formula, space group, method, formation energy [eV per atom]
TiMnIrGe, F-43m, DFT-HSE06, -0.41
PdCo2PtGe2, P3m1, r2SCAN+rVV10, -0.10